Simulation summary

## C8H2Cu2N12O (space group #15)
r²SCAN+rVV10 results
O-site V_zz: -13.1 ×10²¹ V/m²
quadrupole asymmetry parameter for oxygen: 0.84
modulus of the oxygen nuclear quadrupole coupling e²Qq/h: 8.09 MHz
highest nuclear quadrupole resonance frequency of oxygen: 2.20 MHz
H-site V_zz: 3.83 ×10²¹ V/m²
quadrupole asymmetry parameter for hydrogen: 0.10

## Co3CaSi4O12 (space group #1)
r²SCAN+U results
Ca-site V_zz: 4.35 ×10²¹ V/m²
quadrupole asymmetry parameter for calcium: 0.96
modulus of the calcium nuclear quadrupole coupling e²Qq/h: 4.29 MHz
highest nuclear quadrupole resonance frequency of calcium: 0.829 MHz

## LiCa2YSe4 (space group P2/m)
DFT (r2SCAN) results
Li-site V_zz: 0.021 ×10²¹ V/m²
quadrupole asymmetry parameter for lithium: 0.26
modulus of the lithium nuclear quadrupole coupling e²Qq/h: 0.020 MHz
highest nuclear quadrupole resonance frequency of lithium: 0.010 MHz
Y-site V_zz: -3.94 ×10²¹ V/m²
quadrupole asymmetry parameter for yttrium: 0.14

## Al3AuCo2Zr3 (space group #189)
DFT (r2SCAN) results
Zr-site V_zz: 5.63 ×10²¹ V/m²
quadrupole asymmetry parameter for zirconium: 0.42
modulus of the zirconium nuclear quadrupole coupling e²Qq/h: 24.0 MHz
highest nuclear quadrupole resonance frequency of zirconium: 6.97 MHz
Co-site V_zz: 8.26 ×10²¹ V/m²
quadrupole asymmetry parameter for cobalt: 0.00